Calculated properties

hexagonal Y3AuC2 (yttrium gold carbide) (No. 194), 197Au Mössbauer spectrum by DFT-r2SCAN -> QS(Au) 0.95 mm/s, electric field gradient V_zz at Au 8.99 ×10²¹ V/m², EFG asymmetry parameter η at the Au site 0.00